Sc4ZrIr5 [P4/mmm]; r²SCAN; Sc 3d partial density of states at the Fermi level per eV per Sc atom: 0.16; Zr 4d partial density of states at the Fermi level per eV per Zr atom: 0.67; Ir 5d partial density of states at the Fermi level per eV per Ir atom: 0.27
Zn15Ga [No. 187]; r²SCAN; Zn 3d partial density of states at the Fermi level per eV per Zn atom: 0.005; Ga 4s partial density of states at the Fermi level per eV per Ga atom: 0.13; Ga 4p partial density of states at the Fermi level per eV per Ga atom: 0.30